[B3LYP-D4/C-PCM] TS3 of the acid hydrolysis of the Si-N bond in Si(OH)₃-NHSi(NH₂)₃ (a silicon nitride cluster model) with H₃O⁺ in water, 3 further explicit waters, etchant at 1 mol/L, associative path; at this point: Si-N breaks: Si-N bond distance (bond to the leaving group) = 2.366 Å, imaginary-mode frequency νi (magnitude) = 158 cm-1
[ωB97X-D3(BJ)] product-side complex of the gas-phase silylation Al(N(CH₃)₂)3 + Si₂H₆ = Al(N(CH₃)₂)2(SiH₃) + SiH₃N(CH₃)₂, singlet state: silicon–nitrogen distance for the bond that the reaction forms = 1.85 Å, Mayer bond order of the Si–N bond formed in the reaction = 0.78
[B3LYP-D4/C-PCM] second intermediate for Si-N bond breaking in Si3N4 wet etching by aqueous H₃PO₄ (cluster model Si(OH)₃-NHSi(OH)₃), 3 further explicit waters, etchant at 1 mol/L, associative path; at this point: adduct: Si-N bond distance (bond to the leaving group) = 1.981 Å
[B3LYP-D4/C-PCM] first intermediate in the aqueous cleavage of the Si-N bond of Si(NHSiH3)(NH2)2-NHSiH3 (a cluster model of silicon nitride) by F⁻ with NH4⁺, 3 further explicit waters, etchant at 1 mol/L, its parts already together, associative path; at this point: adduct: Si-N bond distance (bond to the leaving group) = 1.751 Å, d(Si–F) of the new bond = 1.884 Å, entering group–reaction centre–leaving group bond angle = 85 degrees
[B3LYP-D4/C-PCM] the second intermediate in the aqueous cleavage of the Si-N bond of Si(NH2)3-NH2 (a cluster model of silicon nitride) by HF, 2 further explicit waters, etchant at 1 mol/L, associative path; at this point: adduct: Si-N bond distance (bond to the leaving group) = 2.037 Å, d(Si–F) of the new bond = 1.714 Å, entering group–reaction centre–leaving group bond angle = 178 degrees
[ωB97X-D3(BJ)] reaction of SiH₃N(CH₃)₂ with H₂O₂ to form SiH₃OOH and HN(CH₃)₂ in the gas phase: length of the reacting Si–N bond in the first reactant = 1.72 Å, Mayer bond order (MBO) of the reactive Si–N bond in the first reactant = 1.11, Hirshfeld partial charge on the Si atom of the first reactant = 0.34 e, r(H-O) for the reacting bond of reactant 2 = 0.97 Å, H-O Mayer BO (reacting bond, reactant 2) = 0.98
[B3LYP-D4/C-PCM] second intermediate in the aqueous cleavage of the Si-N bond of Si(SiH3)3-NHSiH3 (a cluster model of silicon-rich nitride) by F⁻, 3 further explicit waters, etchant at 1 mol/L, associative path; at this point: adduct: Si-N bond distance (bond to the leaving group) = 2.168 Å, d(Si–F) of the new bond = 1.783 Å, entering group–reaction centre–leaving group bond angle = 178 degrees